First-principles data

1. Sb2Se3 in P21/c: HSE06+D3 calculated minimum vertical gap between the valence and conduction bands 1.25 eV, bandgap calculated with spin–orbit coupling (SOC) 1.06 eV, crystallographic density Dx 6.15 g cm⁻³, ΔE vs. competing phases 31 meV per atom; vs lab value: Sb2Se3 (Pnma): band gap = 1.2 eV (300 K); Sb2Se3 (orthorhombic, Pnma): density = 5.84 g/cm³; Sb2Se3 (phase not stated): smallest direct gap = 1.17 eV (polycrystal, stoichiometric)
2. Pd5In2Ge in Pbam, #55, slab: large: r2SCAN (remark: −1.10 eV on another face) S adsorption energy (r2SCAN) -0.64 eV
3. ScTaC2 (10-14) in R-3m, #166, slab: large: the study of adsorption in BEEF-vdW (on RPBE's structures) standard deviation of the hydrogen adsorption energy over the BEEF-vdW ensemble 0.10 eV
4. MnSb2O6 in P42/mnm, #136, ion: Cu, by: interstitial, directions: 1: HSE06 (on a learned potential's structures, which DFT didn't relax again where its forces were small, with any size correction from that potential's own relaxations, and in HSE06's lattice) HSE06 migration barrier of interstitial Cu along the lowest-energy path 1.14 eV